gaseous SnMeI, name: iodo(methyl)tin | PBE0-D3(BJ)//ωB97X-D3(BJ) (remark: not checked against measurements) | VIE: 8.31 eV | adiabatic ionization energy: 8.14 eV | adiabatic electron affinity (AEA): 1.40 eV
RhCl(CO) adsorbed on Rh(111) precovered with 3.0 Cl per nm², 1.01 nm² cell | rev-vdW-DF2 | shortest rhodium-rhodium bond from adsorbate to surface: 2.52 Å | minimum adsorbate–surface C–Rh distance: 2.01 Å | minimum adsorbate–surface Cl–Rh distance: 2.45 Å | adsorbate Rh–C bond length: 1.96 Å | adsorbate C–O bond length: 1.18 Å | adsorbate Rh–Cl bond length: 2.35 Å
Me-amd* + CH$_3$CH$_2$OH* → HMe-amd* + CH$_3$CH$_2$O* on the Ir(111) surface, HMe-amd: N,N'-dimethylacetamidine, Me-amd: N,N'-dimethylacetamidinate | RPBE//rev-vdW-DF2 (remark: not checked against measurements) | reaction energy at infinite separation of the adsorbed species: 0.74 eV
CsCl-type RuAl ($\bar{2}$ 2 7)/($\bar{5}$ 5 3) asymmetric tilt GB (θ = 45.0° about [110]) | LAK + Landauer transport (remark: the same calculation in r2SCAN missed its lab check on pure metals' clean boundaries; a lower structure may exist) | area-specific resistance: 1.49 fΩ m² | R̄ (incident from ($\bar{2}$ 2 7) grain): 66.1 % | R̄ (incident from ($\bar{5}$ 5 3) grain): 67.5 % | Landauer conductance per unit area: 0.4479 ×10¹⁵ S/m²